Simulation summary

sulfur-containing Σ = 5 (001) twist boundary in face-centred cubic Cu, substitutional at Cu site, 1.56 solute atoms/nm² by r2SCAN + Landauer transport (remark: this method missed its lab check on pure metals' clean boundaries; the solute changed the boundary's structure; may not be converged) → RA_doped − RA_clean 0.213 fΩ m², area-specific resistance 0.371 fΩ m², ⟨R⟩, average electron reflection probability 29.1 %, area-normalized Landauer conductance 0.7846 ×10¹⁵ S/m²
Ag-decorated (10-11)[1-210] symmetric tilt grain boundary in hcp Ru, substitutional at Ru site, 2.53 solute atoms/nm² by PBEsol + Landauer transport (remark: the same calculation in r2SCAN missed its lab check on pure metals' clean boundaries; may not be converged) → RA_doped − RA_clean 0.182 fΩ m², area-specific resistance 0.466 fΩ m², ⟨R⟩, average electron reflection probability 42.9 %, area-normalized Landauer conductance 0.9218 ×10¹⁵ S/m²
Ti substituting for Al at the Σ3 (112)[1-10] symmetric tilt grain boundary in CsCl-type NiAl, solute coverage of 2.49 nm⁻² by LAK + Landauer transport (remark: the same calculation in r2SCAN missed its lab check on pure metals' clean boundaries; may not be converged) → RA_doped − RA_clean 0.253 fΩ m², area-specific resistance 0.559 fΩ m², ⟨R⟩, average electron reflection probability 36.9 %, area-normalized Landauer conductance 0.6598 ×10¹⁵ S/m²
Sc at the Σ3 (111)[1-10] symmetric tilt grain boundary in bcc Mo, substituting for Mo, 5.82 solute atoms per nm² by LAK + Landauer transport (remark: the same calculation in r2SCAN missed its lab check on pure metals' clean boundaries; may not be converged) → RA_doped − RA_clean 0.705 fΩ m², area-specific resistance 1.51 fΩ m², ⟨R⟩, average electron reflection probability 63.7 %, area-normalized Landauer conductance 0.4216 ×10¹⁵ S/m²
C at the Σ11 (113)[1-10] STGB in fcc Rh, interstitial solute, areal density 8.35 nm⁻² by r2SCAN + Landauer transport (remark: this method missed its lab check on pure metals' clean boundaries) → RA_doped − RA_clean 0.235 fΩ m², area-specific resistance 0.430 fΩ m², ⟨R⟩, average electron reflection probability 50.3 %, area-normalized Landauer conductance 1.170 ×10¹⁵ S/m²
B at the Σ5 (210)[001] symmetric tilt grain boundary in fcc Ir, interstitial solute, areal density 3.03 nm⁻² by r2SCAN + Landauer transport (remark: this method missed its lab check on pure metals' clean boundaries; may not be converged) → RA_doped − RA_clean 0.016 fΩ m², area-specific resistance 0.471 fΩ m², ⟨R⟩, average electron reflection probability 49.1 %, area-normalized Landauer conductance 1.043 ×10¹⁵ S/m²
Cu substituting for Al at the Σ3 (112)[1-10] symmetric tilt grain boundary in CsCl-type RuAl, solute coverage of 4.59 nm⁻² by r2SCAN + Landauer transport (remark: this method missed its lab check on pure metals' clean boundaries; a lower, rearranged form isn't counted; may not be converged) → RA_doped − RA_clean 0.352 fΩ m², area-specific resistance 1.01 fΩ m², ⟨R⟩, average electron reflection probability 57.9 %, area-normalized Landauer conductance 0.5750 ×10¹⁵ S/m²
Sn substituting for Ti at the (011) twin boundary in C54 TiSi2, 0.88 solute atoms per nm², with a the shortest axis and c the longest by PBEsol + Landauer transport (remark: the same calculation in r2SCAN missed its lab check on pure metals' clean boundaries; may not be converged) → RA_doped − RA_clean 0.409 fΩ m², area-specific resistance 1.19 fΩ m², ⟨R⟩, average electron reflection probability 42.2 %, area-normalized Landauer conductance 0.3536 ×10¹⁵ S/m²